O8SiTiZr2 (space group C222, #21) | r²SCAN (remark: doubtful) | me* 1.32 m_e
Mg2O4Zr (space group Imma, #74) | TASK | me* 1.31 m_e
Al4As8Ga3In (space group R3m, #160) | MVS | me* 0.35 m_e
I6MgSr2 (space group C2/m, #12) | r2SCAN+rVV10 | me* 0.40 m_e
CaSiF6 (space group Fm-3m) | LDA | me* 0.64 m_e
potassium tungstate (space group I-42m, #121) | GGA-PBEsol | me* 0.72 m_e
SnGeSSe3 (space group P3m1) | SCAN (remark: doubtful: the gap is so narrow that the bands may be inverted) | me* 0.38 m_e
As4Ga3In2Sb (space group Cm, #8) | r2SCAN+D3(BJ)-ATM | me* 0.03 m_e
GaAlB2AsP3 (space group Pm) | r²SCAN | me* 0.40 m_e
InGa2Al2P5 (space group Imm2) | GGA-PBEsol (remark: doubtful) | me* 0.35 m_e
Cl6KSrTl (space group P312, #149) | mTASK | me* 2.40 m_e
Ag2Cl6MgSn (space group R3, #146) | r2SCAN+SOC | me* 0.90 m_e
C5Si4Ti (space group I-4, #82) | revTPSS | me* 0.91 m_e
CdGe2S2Te (space group P3m1, #156) | r²SCAN | me* 0.24 m_e
AsLiN2 (space group I-42d, #122) | r²SCAN | me* 0.42 m_e
C2CdN4Sr (space group Cmcm, #63) | GGA-PBEsol | me* 0.87 m_e
Cd2InN4P (space group Pmn21, #31) | r2SCAN+D4 | me* 0.20 m_e
InN4Sc2Y (space group Pmmm, #47) | GGA-PBEsol | me* 0.27 m_e
BaO4Pb3 (space group I4mm, #107) | GGA-PBEsol (remark: doubtful: it relaxed to a cell whose proportions differ from the given one's by over 8%) | me* 0.58 m_e
Cl4I2Rb2Se (space group I4/mmm, #139) | GGA-PBEsol | me* 0.28 m_e
F7Ga2K (space group Cmmm, #65) | GGA-PBEsol | me* 0.45 m_e
F6HgInRb (space group P312, #149) | N12 | me* 0.81 m_e
strontium zinc oxide (space group P3121, #152) | HSE | me* 0.37 m_e
aluminum thiophosphate (space group I-4, #82) | OFR2 | me* 0.77 m_e